At the HSE06 ΔSCF on r2SCAN+rVV10 geometries level, a Hf atom (in C12H27HfO3; bonded to 3 O, and to 2 O of the surface) of the adsorbed product of the step O-H* + Hf(OtBu)4 → O-Hf(OtBu)3* + tBuOH on hydroxylated (-111) face of monoclinic-phase HfO2 bearing 2.3 terminal and 2.3 bridging OH groups per square nanometer (θ = 0.76 nm⁻²) (remark: its lab check passed, but had no case like this; its calibration, in a metal, may not carry over; the product may have lower forms; less sure for a transition metal in a compound) shows an EB(Hf 4f7/2) (adsorbate-free surface E_vac = 0, calibrated to one experimental line) of 21.38 eV.